Relaxed structures from a DFT study of these cases:
- the reaction Zr* + F* + H2O(g) → Zr(OH)* + HF(g) at the added Zr atom (originally bonded to 6 F) on β-ZrF4(100) with one added ZrF4 unit
- the reaction Zr(OH)* + 3 F* → ZrF3(OH)(g) at the added Zr atom (originally bonded to 6 F) on β-ZrF4(100) with one added ZrF4 unit
- the reaction Zr* + 4 F* → ZrF4(g) at the added Zr atom (originally bonded to 6 F) on β-ZrF4(100) with one added ZrF4 unit
- the reaction Zr* + 4 F* + H2O(g) → ZrF3(OH)(g) + HF(g) at the added Zr atom (originally bonded to 6 F) on β-ZrF4(100) with one added ZrF4 unit
- the etch reaction ZrF4(s) + H2O(g) → ZrF3(OH)(g) + HF(g) of bulk ZrF4 (C2/c)
- the added Zr atom (originally bonded to 6 F) carrying 1 OH (the surface has 1 F fewer) on β-ZrF4(100) with one added ZrF4 unit

They can include metastable forms and reference structures, such as a clean host or a free molecule. Learned potentials proposed many of the starting structures, and made any amorphous part.

A slab (F131HOZr33), relaxed in r2SCAN+rVV10 with the first 54 atoms held:
166
Lattice="12.5928 0 0 3.1541 12.1914 0 0 0 35" pbc="T T F"
F 8.293 0.229 6.013
F 3.203 1.425 6
F 3.574 6.325 6.014
F 11.076 7.521 6
F 10.513 4.226 6.604
F 6.764 6.041 6.618
F 5.794 10.322 6.604
F 14.638 12.137 6.617
F 1.495 4.386 6.896
F 9.369 10.482 6.896
F 5.878 0.895 7.079
F 13.751 6.991 7.079
F 4.005 3.724 7.285
F 11.879 9.819 7.285
Zr 4.113 1.719 7.613
Zr 2.83 5.574 7.57
Zr 11.987 7.815 7.613
Zr 10.704 11.67 7.57
F 10.845 2.102 8.087
F 6.126 8.197 8.088
F 8.74 5.354 8.188
F 4.021 11.45 8.188
F 11.486 5.972 8.32
F 6.767 12.068 8.32
F 4.787 5.819 8.4
F 12.66 11.915 8.4
Zr 11.532 0.152 8.48
Zr 10.416 4.125 8.471
Zr 6.812 6.248 8.48
Zr 5.697 10.221 8.471
F 7.436 0.999 9.049
F 2.662 2.151 9
F 2.717 7.094 9.049
F 10.536 8.247 9.001
F 0.376 1.393 9.327
F 5.309 2.244 9.284
F 8.855 3.015 9.265
F 12.305 3.808 9.312
F 6.688 4.335 9.289
F 8.249 7.488 9.327
F 13.182 8.34 9.285
F 4.135 9.111 9.265
F 7.586 9.904 9.312
F 14.561 10.431 9.289
F 2.225 4.56 9.396
F 10.1 10.656 9.396
F 10.72 0.757 10.428
Zr 7.088 2.545 10.386
Zr 1.327 2.974 10.4
F 10.132 5.055 10.414
F 6.001 6.853 10.428
Zr 2.369 8.641 10.386
Zr 9.201 9.069 10.4
F 5.413 11.15 10.414
F 1.837 1.193 11.449
F 14.058 7.037 11.405
F 9.72 7.28 11.402
F 6.212 0.993 11.493
F 8.649 1.63 11.473
F 3.078 3.353 11.508
F 5.6 3.503 11.538
F 8.033 4.026 11.481
F 13.383 4.651 11.525
F 3.914 7.745 11.517
F 10.981 9.406 11.486
F 3.306 10.152 11.474
F 8.666 10.765 11.507
F 12.288 2.463 11.567
F 7.562 8.559 11.557
F 13.504 9.544 11.579
Zr 9.377 5.408 12.342
F 7.477 6.168 12.305
Zr 4.667 11.491 12.342
F 12.225 0.105 12.362
Zr 10.603 1.473 12.358
F 10.294 3.492 12.381
Zr 5.909 7.564 12.387
F 5.571 9.596 12.4
F 12.991 11.775 12.713
F 5.086 5.706 12.823
F 11.384 5.681 12.832
F 6.666 11.809 12.768
F 10.58 11.298 13.013
Zr 13.411 5.988 13.116
F 4.636 1.789 13.215
Zr 4.311 3.804 13.175
F 2.687 5.179 13.177
F 12.463 7.869 13.203
Zr 12.154 9.929 13.152
Zr 8.68 12.051 13.192
F 9.321 6.864 13.847
F 2.221 7.452 13.83
F 8.355 10.108 13.934
F 1.495 0.636 13.983
F 9.265 1.793 13.951
F 2.636 2.815 14.019
F 6.287 3.626 14.011
F 13.058 4.011 13.994
F 8.662 4.38 14.042
F 6.899 1.162 14.114
F 11.783 1.848 14.089
F 7.101 7.935 14.054
F 4.628 7.951 14.051
F 10.578 9.039 14.108
F 14.008 9.756 14.139
F 3.895 10.419 14.068
F 12.03 11.018 15.037
Zr 0.965 2.32 15.122
Zr 7.837 2.755 15.128
F 4.179 4.468 15.117
F 13.017 6.198 15.121
Zr 3.069 8.811 15.09
F 4.807 0.164 15.153
Zr 8.866 8.4 15.237
F 10.719 7.266 15.762
F 9.66 10.34 15.95
F 9.652 3.169 16.077
F 8.053 6.705 16.132
F 3.468 6.916 16.073
F 0.184 0.688 16.215
F 6.027 2.269 16.206
F 1.858 3.929 16.239
F 7.257 9.24 16.214
F 8.287 1.023 16.301
F 2.607 1.463 16.257
F 14.046 8.256 16.286
F 15.069 10.439 16.391
F 12.175 3.045 16.496
F 7.438 4.223 16.507
F 4.613 9.171 16.473
F 11.928 9.266 16.791
Zr 12.364 7.192 16.91
Zr 11.158 11.245 16.903
Zr 4.517 1.185 17.064
Zr 3.336 5.125 17.055
F 5.382 5.497 17.096
F 11.546 5.354 17.213
F 6.855 11.479 17.318
F 4.025 3.195 17.435
F 9.376 8.41 17.371
F 6.31 0.085 17.512
F 14.033 6.103 17.565
F 13.083 11.668 17.601
Zr 10.679 3.5 17.941
Zr 7.285 5.795 17.912
F 6.231 7.617 17.943
Zr 6.037 9.688 17.935
Zr 15.154 11.824 17.867
F 4.508 11.293 18.013
F 9.227 5.017 18.107
F 11.656 1.519 18.443
F 9.245 2.426 18.606
F 10.759 10.348 18.678
O 11.638 7.623 18.777
F 4.369 1.159 18.939
F 3.49 5.358 18.913
F 7.782 9.616 18.959
F 6.686 4.687 19.304
F 8.252 7.046 19.26
F 11.572 4.049 19.522
H 11.759 6.98 19.495
Zr 9.682 8.593 19.496
F 5.119 9.346 19.546
F 14.911 10.929 19.504
F 10.247 7.341 20.829
F 9.496 9.861 20.878

A slab (F131HOZr33), relaxed in r2SCAN+rVV10 with the first 54 atoms held:
166
Lattice="12.5928 0 0 3.1541 12.1914 0 0 0 35" pbc="T T F"
F 8.293 0.229 6.013
F 3.203 1.425 6
F 3.574 6.325 6.014
F 11.076 7.521 6
F 10.513 4.226 6.604
F 6.764 6.041 6.618
F 5.794 10.322 6.604
F 14.638 12.137 6.617
F 1.495 4.386 6.896
F 9.369 10.482 6.896
F 5.878 0.895 7.079
F 13.751 6.991 7.079
F 4.005 3.724 7.285
F 11.879 9.819 7.285
Zr 4.113 1.719 7.613
Zr 2.83 5.574 7.57
Zr 11.987 7.815 7.613
Zr 10.704 11.67 7.57
F 10.845 2.102 8.087
F 6.126 8.197 8.088
F 8.74 5.354 8.188
F 4.021 11.45 8.188
F 11.486 5.972 8.32
F 6.767 12.068 8.32
F 4.787 5.819 8.4
F 12.66 11.915 8.4
Zr 11.532 0.152 8.48
Zr 10.416 4.125 8.471
Zr 6.812 6.248 8.48
Zr 5.697 10.221 8.471
F 7.436 0.999 9.049
F 2.662 2.151 9
F 2.717 7.094 9.049
F 10.536 8.247 9.001
F 0.376 1.393 9.327
F 5.309 2.244 9.284
F 8.855 3.015 9.265
F 12.305 3.808 9.312
F 6.688 4.335 9.289
F 8.249 7.488 9.327
F 13.182 8.34 9.285
F 4.135 9.111 9.265
F 7.586 9.904 9.312
F 14.561 10.431 9.289
F 2.225 4.56 9.396
F 10.1 10.656 9.396
F 10.72 0.757 10.428
Zr 7.088 2.545 10.386
Zr 1.327 2.974 10.4
F 10.132 5.055 10.414
F 6.001 6.853 10.428
Zr 2.369 8.641 10.386
Zr 9.201 9.069 10.4
F 5.413 11.15 10.414
F 6.19 0.977 11.449
F 14.054 7.058 11.432
F 11.033 9.444 11.396
F 1.843 1.196 11.456
F 8.64 1.622 11.486
F 3.098 3.366 11.491
F 8.04 4.024 11.467
F 9.713 7.305 11.458
F 3.921 7.736 11.509
F 7.546 8.558 11.548
F 3.323 10.138 11.475
F 8.682 10.728 11.549
F 12.289 2.455 11.566
F 5.622 3.499 11.553
F 13.41 4.637 11.556
F 13.519 9.576 11.576
F 12.23 0.096 12.349
Zr 9.381 5.383 12.332
F 7.49 6.168 12.296
Zr 10.608 1.464 12.367
F 10.303 3.482 12.368
Zr 5.889 7.559 12.368
F 5.583 9.596 12.419
Zr 4.672 11.487 12.351
F 5.088 5.704 12.816
F 11.389 5.684 12.774
F 6.68 11.813 12.763
F 13.006 11.778 12.786
F 10.602 11.35 12.992
Zr 12.143 9.921 13.119
F 4.625 1.798 13.184
Zr 4.302 3.811 13.175
F 2.685 5.184 13.209
Zr 13.393 5.992 13.174
F 12.437 7.893 13.202
Zr 8.697 12.098 13.17
F 2.215 7.45 13.84
F 10.384 9.033 13.785
F 1.501 0.612 13.99
F 9.291 1.798 13.973
F 2.62 2.804 13.976
F 13.052 4.021 14.032
F 8.657 4.322 14.01
F 9.352 6.71 13.953
F 7.145 7.887 14.016
F 4.636 7.952 14.048
F 8.344 10.228 14.048
F 6.91 1.239 14.052
F 11.8 1.836 14.087
F 6.26 3.636 14.053
F 13.986 9.764 14.142
F 3.877 10.406 14.073
Zr 0.978 2.309 15.129
F 4.181 4.451 15.13
F 12.875 6.247 15.113
Zr 8.889 8.403 15.079
Zr 3.044 8.8 15.115
F 11.859 10.792 15.092
F 4.903 0.249 15.153
Zr 7.848 2.756 15.15
F 10.794 7.685 15.752
F 9.622 3.129 16.138
F 3.514 6.926 16.08
F 7.259 9.176 16.118
F 0.221 0.683 16.244
F 8.265 0.91 16.233
F 2.663 1.442 16.213
F 1.917 3.818 16.235
F 14.007 8.213 16.23
F 6.128 2.308 16.319
F 9.712 9.952 16.262
F 7.496 4.394 16.42
F 15.038 10.426 16.421
F 12.167 3.06 16.49
F 8.376 6.949 16.455
F 4.619 9.164 16.49
Zr 11.18 11.18 17.02
Zr 4.542 1.198 17.057
Zr 3.353 5.116 17.051
F 5.427 5.506 17.147
Zr 12.348 7.224 17.12
F 11.453 5.395 17.232
F 12.152 9.409 17.178
F 6.827 11.493 17.186
F 14.071 5.933 17.354
F 6.286 0.008 17.461
F 4.062 3.178 17.472
F 13.079 11.782 17.648
Zr 6.125 9.701 17.855
Zr 15.167 11.814 17.897
Zr 10.717 3.485 17.98
Zr 7.329 5.813 17.978
F 6.269 7.627 18.009
F 4.502 11.211 18.04
F 9.193 4.914 18.237
F 10.536 7.694 18.164
F 11.759 1.522 18.469
F 8.077 9.595 18.481
F 9.328 2.336 18.63
F 4.374 1.063 18.927
F 3.495 5.367 18.908
F 12.977 7.565 18.893
F 10.613 10.418 18.883
F 6.706 4.762 19.398
F 8.33 7.066 19.39
F 11.624 4.015 19.55
F 14.898 10.941 19.538
F 5.649 9.569 19.668
Zr 9.602 8.711 19.783
H 11.938 7.775 20.68
O 11.057 8.127 20.846
F 8.568 9.478 21.17

A slab (F131HOZr33), relaxed in r2SCAN+rVV10 with the first 54 atoms held:
166
Lattice="12.5928 0 0 3.1541 12.1914 0 0 0 35" pbc="T T F"
F 8.293 0.229 6.013
F 3.203 1.425 6
F 3.574 6.325 6.014
F 11.076 7.521 6
F 10.513 4.226 6.604
F 6.764 6.041 6.618
F 5.794 10.322 6.604
F 14.638 12.137 6.617
F 1.495 4.386 6.896
F 9.369 10.482 6.896
F 5.878 0.895 7.079
F 13.751 6.991 7.079
F 4.005 3.724 7.285
F 11.879 9.819 7.285
Zr 4.113 1.719 7.613
Zr 2.83 5.574 7.57
Zr 11.987 7.815 7.613
Zr 10.704 11.67 7.57
F 10.845 2.102 8.087
F 6.126 8.197 8.088
F 8.74 5.354 8.188
F 4.021 11.45 8.188
F 11.486 5.972 8.32
F 6.767 12.068 8.32
F 4.787 5.819 8.4
F 12.66 11.915 8.4
Zr 11.532 0.152 8.48
Zr 10.416 4.125 8.471
Zr 6.812 6.248 8.48
Zr 5.697 10.221 8.471
F 7.436 0.999 9.049
F 2.662 2.151 9
F 2.717 7.094 9.049
F 10.536 8.247 9.001
F 0.376 1.393 9.327
F 5.309 2.244 9.284
F 8.855 3.015 9.265
F 12.305 3.808 9.312
F 6.688 4.335 9.289
F 8.249 7.488 9.327
F 13.182 8.34 9.285
F 4.135 9.111 9.265
F 7.586 9.904 9.312
F 14.561 10.431 9.289
F 2.225 4.56 9.396
F 10.1 10.656 9.396
F 10.72 0.757 10.428
Zr 7.088 2.545 10.386
Zr 1.327 2.974 10.4
F 10.132 5.055 10.414
F 6.001 6.853 10.428
Zr 2.369 8.641 10.386
Zr 9.201 9.069 10.4
F 5.413 11.15 10.414
F 14.056 7.054 11.425
F 11.026 9.431 11.403
F 6.188 0.982 11.456
F 1.845 1.196 11.456
F 8.639 1.622 11.485
F 3.097 3.367 11.493
F 8.039 4.025 11.466
F 9.71 7.302 11.459
F 3.923 7.737 11.509
F 3.323 10.138 11.475
F 8.673 10.732 11.542
F 12.291 2.455 11.567
F 5.618 3.499 11.552
F 13.41 4.636 11.558
F 7.548 8.557 11.551
F 13.52 9.577 11.575
F 12.233 0.098 12.347
Zr 9.381 5.383 12.332
F 7.489 6.168 12.299
Zr 4.673 11.487 12.35
Zr 10.609 1.466 12.366
F 10.304 3.482 12.363
Zr 5.891 7.559 12.368
F 5.585 9.597 12.42
F 5.088 5.703 12.82
F 11.387 5.682 12.779
F 6.681 11.813 12.77
F 13.01 11.78 12.779
F 10.6 11.346 12.96
Zr 12.143 9.926 13.116
F 4.63 1.796 13.2
Zr 4.304 3.809 13.177
F 2.684 5.184 13.22
Zr 13.393 5.994 13.172
F 12.438 7.892 13.187
Zr 8.699 12.095 13.174
F 2.217 7.46 13.818
F 10.415 9.034 13.832
F 1.5 0.608 13.993
F 9.289 1.8 13.97
F 2.616 2.799 13.971
F 6.27 3.626 14.044
F 13.051 4.025 14.039
F 8.662 4.326 14.008
F 9.35 6.718 13.955
F 7.143 7.883 14.024
F 4.64 7.953 14.046
F 8.356 10.215 14.035
F 6.913 1.217 14.074
F 11.8 1.837 14.087
F 3.869 10.406 14.067
F 13.968 9.764 14.155
Zr 0.979 2.308 15.13
F 4.189 4.429 15.132
F 12.88 6.262 15.112
Zr 8.888 8.402 15.09
Zr 3.044 8.796 15.103
F 11.842 10.859 15.063
F 4.899 0.227 15.164
Zr 7.853 2.76 15.156
F 10.752 7.651 15.806
F 9.634 3.147 16.126
F 3.518 6.902 16.054
F 7.245 9.197 16.112
F 0.225 0.686 16.248
F 2.67 1.426 16.218
F 1.922 3.81 16.234
F 14.043 8.2 16.233
F 8.278 0.938 16.257
F 6.124 2.308 16.318
F 9.701 9.957 16.266
F 7.501 4.396 16.412
F 15.037 10.431 16.413
F 12.173 3.07 16.491
F 8.359 6.971 16.492
F 4.603 9.15 16.486
Zr 11.185 11.187 17.003
Zr 4.55 1.197 17.066
Zr 3.352 5.11 17.052
F 5.419 5.491 17.148
Zr 12.377 7.238 17.133
F 12.158 9.412 17.066
F 6.865 11.477 17.249
F 11.471 5.411 17.278
F 14.072 5.923 17.366
F 6.297 0.006 17.472
F 4.056 3.175 17.476
F 13.08 11.768 17.659
Zr 6.099 9.692 17.843
Zr 15.162 11.814 17.892
Zr 10.716 3.494 17.978
Zr 7.309 5.82 17.987
F 6.228 7.625 17.985
F 4.504 11.199 18.016
F 9.192 4.927 18.237
F 10.605 7.734 18.246
F 11.747 1.522 18.457
F 8.062 9.477 18.489
F 9.318 2.348 18.616
F 13.051 7.692 18.843
F 10.677 10.373 18.847
F 4.398 1.087 18.938
F 3.5 5.37 18.908
F 6.727 4.69 19.375
F 11.594 3.99 19.573
O 8.238 7.03 19.558
F 14.933 10.965 19.55
F 5.673 9.581 19.672
Zr 9.568 8.707 19.772
H 8.506 6.4 20.243
F 10.488 7.653 21.045
F 8.943 9.962 21.043

A slab (F131HOZr33), relaxed in r2SCAN+rVV10 with the first 54 atoms held:
166
Lattice="12.5928 0 0 3.1541 12.1914 0 0 0 35" pbc="T T F"
F 8.293 0.229 6.013
F 3.203 1.425 6
F 3.574 6.325 6.014
F 11.076 7.521 6
F 10.513 4.226 6.604
F 6.764 6.041 6.618
F 5.794 10.322 6.604
F 14.638 12.137 6.617
F 1.495 4.386 6.896
F 9.369 10.482 6.896
F 5.878 0.895 7.079
F 13.751 6.991 7.079
F 4.005 3.724 7.285
F 11.879 9.819 7.285
Zr 4.113 1.719 7.613
Zr 2.83 5.574 7.57
Zr 11.987 7.815 7.613
Zr 10.704 11.67 7.57
F 10.845 2.102 8.087
F 6.126 8.197 8.088
F 8.74 5.354 8.188
F 4.021 11.45 8.188
F 11.486 5.972 8.32
F 6.767 12.068 8.32
F 4.787 5.819 8.4
F 12.66 11.915 8.4
Zr 11.532 0.152 8.48
Zr 10.416 4.125 8.471
Zr 6.812 6.248 8.48
Zr 5.697 10.221 8.471
F 7.436 0.999 9.049
F 2.662 2.151 9
F 2.717 7.094 9.049
F 10.536 8.247 9.001
F 0.376 1.393 9.327
F 5.309 2.244 9.284
F 8.855 3.015 9.265
F 12.305 3.808 9.312
F 6.688 4.335 9.289
F 8.249 7.488 9.327
F 13.182 8.34 9.285
F 4.135 9.111 9.265
F 7.586 9.904 9.312
F 14.561 10.431 9.289
F 2.225 4.56 9.396
F 10.1 10.656 9.396
F 10.72 0.757 10.428
Zr 7.088 2.545 10.386
Zr 1.327 2.974 10.4
F 10.132 5.055 10.414
F 6.001 6.853 10.428
Zr 2.369 8.641 10.386
Zr 9.201 9.069 10.4
F 5.413 11.15 10.414
F 14.054 7.056 11.429
F 11.028 9.443 11.402
F 6.186 0.98 11.452
F 1.843 1.196 11.457
F 8.639 1.62 11.486
F 3.101 3.367 11.49
F 8.041 4.021 11.468
F 9.713 7.305 11.458
F 3.921 7.736 11.509
F 7.547 8.558 11.549
F 3.323 10.137 11.477
F 8.679 10.734 11.542
F 12.29 2.454 11.567
F 5.621 3.497 11.555
F 13.413 4.634 11.56
F 13.519 9.577 11.574
F 12.231 0.095 12.348
Zr 9.382 5.384 12.331
F 7.491 6.166 12.288
Zr 10.609 1.465 12.366
F 10.304 3.482 12.367
Zr 5.889 7.558 12.367
F 5.585 9.596 12.419
Zr 4.673 11.486 12.352
F 5.088 5.703 12.819
F 11.389 5.684 12.772
F 6.68 11.816 12.767
F 13.005 11.78 12.781
F 10.6 11.348 12.987
Zr 12.146 9.923 13.12
F 4.625 1.798 13.202
Zr 4.301 3.81 13.176
F 2.685 5.186 13.218
Zr 13.392 5.994 13.176
F 12.438 7.894 13.195
Zr 8.699 12.096 13.169
F 2.215 7.456 13.829
F 10.401 9.033 13.807
F 1.499 0.609 13.993
F 6.915 1.241 14.048
F 9.293 1.8 13.973
F 2.609 2.805 13.964
F 13.047 4.025 14.041
F 8.659 4.326 14.01
F 9.352 6.715 13.952
F 7.144 7.872 14.011
F 4.638 7.952 14.049
F 8.342 10.215 14.026
F 11.801 1.83 14.091
F 6.263 3.64 14.051
F 13.984 9.767 14.142
F 3.879 10.404 14.076
Zr 0.978 2.309 15.128
Zr 7.849 2.76 15.147
F 4.181 4.43 15.136
F 12.871 6.257 15.111
Zr 8.885 8.406 15.077
Zr 3.043 8.795 15.113
F 11.863 10.82 15.083
F 4.926 0.232 15.161
F 10.753 7.675 15.79
F 9.62 3.135 16.134
F 3.505 6.907 16.06
F 7.219 9.184 16.08
F 8.265 0.916 16.239
F 2.685 1.441 16.195
F 1.919 3.805 16.244
F 14.012 8.212 16.226
F 9.698 9.981 16.237
F 0.249 0.682 16.264
F 6.129 2.308 16.316
F 7.493 4.397 16.42
F 15.036 10.43 16.414
F 12.163 3.055 16.488
F 8.339 6.969 16.464
F 4.605 9.14 16.506
Zr 11.176 11.183 17.013
Zr 4.549 1.198 17.057
Zr 3.353 5.112 17.053
F 5.428 5.52 17.139
Zr 12.354 7.227 17.141
F 12.126 9.409 17.135
F 6.833 11.487 17.178
F 11.465 5.389 17.253
F 14.073 5.922 17.36
F 6.29 0.014 17.486
F 4.07 3.176 17.483
F 13.079 11.766 17.655
Zr 6.14 9.698 17.835
Zr 15.167 11.81 17.895
Zr 10.713 3.486 17.981
Zr 7.323 5.814 17.982
F 4.5 11.172 18.04
F 6.239 7.635 18.057
F 9.187 4.92 18.231
F 10.558 7.673 18.221
F 8.119 9.536 18.377
F 11.744 1.517 18.461
F 9.314 2.342 18.623
F 13.033 7.654 18.849
F 4.35 1.05 18.926
F 3.51 5.372 18.907
F 10.626 10.403 18.886
F 6.7 4.754 19.396
F 8.323 7.065 19.391
F 11.609 3.988 19.563
F 14.925 10.975 19.56
F 5.83 9.705 19.706
Zr 9.584 8.72 19.784
F 10.926 8.11 20.957
O 8.467 9.526 21.091
H 7.596 9.86 21.314
